- Li3Ni4O8 (C2/m, no. 12): r²SCAN+U density 4.80 g/cm³
- Pb3Bi2Sn3S9 (R3m, no. 160): r²SCAN+rVV10 computed least direct gap 0.40 eV